DFT results

r²SCAN predicts that O migration by the interstitial mechanism in VSi2 in P6222 (remark: not checked against measurements; a lower path may have been missed) has an activation barrier for 3D migration neglecting zero-point vibrational energy of 0.75 eV and an Em (3D diffusion, with ZPE) of 0.72 eV.